Simulation summary

* planar-constrained hexagonal h-AlN with 8.33% of the cations replaced by Zn and 8.33% by Zr, epitaxially strained to the (0001) plane of the wurtzite phase at -1% biaxial strain, single Al$_{40}$Zn$_4$Zr$_4$N$_{48}$ SQS: HSE06 on r2SCAN+rVV10 geometries (remark: not checked against measurements) energy relative to the wurtzite film 422.3 meV per formula unit
* unsupported (111) nanosheet comprising 5 cationic layers of orthorhombic Pbcn-ZrO$_2$, Miller indices referred to a 5.0 × 5.6 × 5.2 Å cell, 1 HF adsorbed per 48 Å² surface cell on each side: r2SCAN+rVV10 (remark: not checked against measurements; the Pbcn crystal isn't quite a minimum; it may have no barrier to the lower form; sensitive to the arrangement of H; only metastable) eff. coordination no., cation layer 1 from the higher-vacuum-level side 5.7, eff. coordination no., cation layer 2 from the higher-vacuum-level side 6.1, eff. coordination no., cation layer 3 from the higher-vacuum-level side 6.0, eff. coordination no., cation layer 4 from the higher-vacuum-level side 5.7, eff. coordination no., cation layer 5 from the higher-vacuum-level side 5.3
* near-interface N vacancy in SiO$_2$/Si$_3$N$_4$, 1.8 Å into the a-Si$_3$N$_4$ from interface 1: TASK (remark: one site in one model; shallow levels aren't counted; the defect moves or rebonds away from this site) equilibrium charge state for E$_F$ = E$_{VBM}$ of a-Si$_3$N$_4$ 1 e, q(E$_F$ = E$_{CBM}$), a-Si$_3$N$_4$ -1 e
* ordered In$_{0.25}$Al$_{0.75}$As (P$\bar{4}$3m), hydrogen interstitial, ordered alloy: hybrid DFT (HSE06) (remark: a lower state may be missing) most positive thermodynamically stable charge state 1 e, lowest stable charge state -1 e
* N replacing O near the interface of an amorphous Al$_2$O$_3$ layer on amorphous In$_3$GaZn$_2$O$_8$, mixed Ga/Zn coordination (2 Ga, 1 Zn), 2.4 Å inside a-In$_3$GaZn$_2$O$_8$ from interface 1: DFT (r2SCAN) (remark: one site in one model; includes a wider rearrangement of the stack; not converged with the cell's size; the same calculation in HSE06 missed its lab check) effective correlation energy U for defect charge q = +3 0.21 eV, effective correlation energy U for defect charge q = +2 0.25 eV, effective correlation energy U for defect charge q = +1 -0.94 eV, effective correlation energy U for defect charge q = 0 0.84 eV
* In-N bond breaking by acid hydrolysis (H$_3$O⁺, aqueous) in the In(OH)F(H$_2$O)-NHIn(OH)$_2$(H$_2$O) cluster model of InN, hydrolysis reaction, 3 additional explicit waters, etchant concentration 1 mol/L: ωB97M-V/SMD//B3LYP-D4 (remark: this method missed its lab check; the metal has fewer neighbors than in many solids, so may react far more easily than its film; the metal may hold too few waters; ωB97M-V's barriers on metals are below measured ones; forms with a further bridge, which can be much lower, were left out) gas-phase electronic contribution to the activation free energy at 25 °C 132.1 kJ mol⁻¹, solvation part of ΔG$_{act}$ (continuum model, T = 25 °C) -56.5 kJ mol⁻¹, zero-point component ΔE$_{ZPE}$ of the Gibbs activation energy at 25 °C -0.8 kJ mol⁻¹, thermal correction to ΔH‡ at 25 °C (ZPE not included) -4.7 kJ mol⁻¹, activation entropy term −TΔS‡ at 25 °C 9.5 kJ mol⁻¹
* amorphous 5:1:6 indium-gallium-zinc oxide, O atom (neighbours Zn at 1.96 Å (which has 4 O), Zn at 2.00 Å (4 O), In at 2.14 Å (5 O), In at 2.35 Å (6 O)), pristine structure from quench run 5, 1 eV line broadening, absolute energy scale set by the measured peak of ZnO: LAK with a full core hole on r2SCAN geometries (remark: such values missed their lab check; a learned potential made the glass) X-ray absorption onset E$_{onset}$ at the O K edge (0.25 Mb criterion) 531.80 eV, O K-edge XAS centroid (528–548 eV) 538.10 eV, energy of the 1st of 2 peaks in the oxygen K-edge X-ray absorption spectrum 534.6 eV, O K-edge photoabsorption peak location (no. 2 of 2) 537.4 eV
* reaction SiH$_4$* + F* -> SiH$_3$* + HF* on silicon-terminated NbSi$_2$(10$\bar{1}$2) precovered with 16.3 F/nm², cell cross-section 1.53 nm^2: harmonic transition-state theory on optB88-vdW//rev-vdW-DF2 (remark: the same calculation in rev-vdW-DF2 missed its lab check on clean surfaces' barriers; the surface itself rearranges; it may split as it lands; the layer rearranges into a higher form than its reference, and a lower one may exist; the layer has a lower arrangement that the search missed; may include a further rebuilding of the surface; only an estimate, as no saddle converged) lg(k$_f$/s⁻¹) at 200 °C, site-normalised, unit coverages -19.6, lg(k$_f$/s⁻¹) at 300 °C, site-normalised, unit coverages -13.9, lg(k$_f$/s⁻¹) at 400 °C, site-normalised, unit coverages -9.9
* Si$_4$O$_5$N$_2$ on (001) silicon, O atom (bonded to 2 Si at 1.61 to 1.63 Å with an angle of 158°; 2.5 Å from the defect's centre; 0.6 Å into the amorphous Si4O5N2 from the interface) at a regular Si-Si bond with added F (charge +1; 0.9 Å into the Si from the interface) in a stack: r2SCAN ΔSCF on HSE06 geometries (remark: atoms' shifts narrowly missed their lab check; one small model of the interface) ΔE$_B$(O 1s) referenced to the average line position inside the a-Si$_4$O$_5$N$_2$ layer without the defect -0.08 eV
* a-InZnO (In:Zn = 1:5), O atom (bonded to 1 In and 3 Zn; 3.09 Å from the defect) at interstitial H (charge -1; as a hydroxyl; nearest metals Zn at 2.5 Å, Zn at 2.5 Å, Zn at 2.5 Å, Zn at 2.6 Å and Zn at 3.1 Å): LAK on r2SCAN geometries (remark: such values missed their lab check; a learned potential made the glass; it may ionize in a larger cell; metals trap two of the electrons, and in HSE06 such forms are almost never as stable as charge +1) ¹⁷O quadrupole coupling constant (C_Q) 4.82 MHz
* cadmium telluride (CdTe), zirconium on the cadmium site, spin magnetic moments of 0 and 1 μB in charge states +2 and +1, respectively: HISS (remark: such values missed their lab check) PL band width W(0 K) for electron capture by the +2 state 0.16 eV, emission bandwidth at 0 K for hole capture by a center of charge +1 0.15 eV
* Cl_O in amorphous Ga-Zn oxide (Ga:Zn = 2:1), mean over 3 sites, the replaced O being surrounded by 3 Ga: hybrid DFT (HSE06) (remark: a learned potential made the glass; not checked against measurements) Fermi level, counted upwards from the conduction band minimum, at which the ion takes two electrons and parts into a neutral O vacancy and a distant ion (charge +1) -0.03 eV